First-principles data

Q: What does DFT (r2SCAN) give for the (100) surface of Sc6MgNi2 in Immm (no spin)?
A: The work function Φ is 3.01 eV.

Q: What does DFT (r2SCAN) give for the (112) face of tetragonal yttrium nickel aluminum silicide (Y2Ni4AlSi3) in P-4m2 (no spin)?
A: The work function Φ is 4.09 eV.

Q: What does DFT (r2SCAN) give for the (081) face of orthorhombic intermetallic Mg5Zn6 in Cmmm?
A: The work function Φ is 3.82 eV.

Task: estimate the r2SCAN+rVV10 result for the (20-1) surface of Rh3Te4 in C2/m.
Answer: work function Φ 4.75 eV

Q: What does DFT (r2SCAN) give for the (210) surface of HfPtSi in Pnma?
A: The work function Φ is 4.41 eV.

Q: What does r2SCAN+rVV10 give for the (001) face of orthorhombic intermetallic Ca2Pd3 in Immm?
A: The work function Φ is 2.28 eV.

Q: What does DFT (r2SCAN) give for the (201) face of monoclinic intermetallic Li5Mg2Ag5 in C2/m?
A: The work function Φ is 3.01 eV.

Task: estimate the DFT (r2SCAN) result for the (001) face of monoclinic hafnium zirconium carbide (Hf4ZrC4) in C2/m.
Answer: work function Φ 3.38 eV

Task: estimate the DFT (r2SCAN) result for the (001) face of tetragonal niobium nitride (Nb4N5) in I4/m.
Answer: work function Φ 3.18 eV

Task: estimate the DFT (r2SCAN) result for the (113) face of tetragonal HfCuGeAs in P4/nmm.
Answer: work function Φ 4.61 eV

Task: estimate the r2SCAN+rVV10 result for the (201) surface of NaSn3Te4 in Cmmm.
Answer: work function Φ 4.65 eV

Task: estimate the DFT (r2SCAN) result for the (113) surface of Cu4Zn3Ga in P4/mmm.
Answer: work function Φ 4.54 eV

Q: What does DFT (r2SCAN) give for the (102) face of orthorhombic SrNi2P2 (no spin)?
A: The work function Φ is 4.05 eV.

Task: estimate the DFT (r2SCAN) result for the (11-20) face of rhombohedral intermetallic Tm3MgRh4 in R-3m.
Answer: work function Φ 3.81 eV

Q: What does DFT (r2SCAN) give for the (11-2) surface of Mg2In6Sn in P-1?
A: The work function Φ is 3.88 eV.

Task: estimate the DFT (r2SCAN) result for the (131) face of orthorhombic strontium silver germanide (SrAgGe2) in Cmcm.
Answer: work function Φ 3.57 eV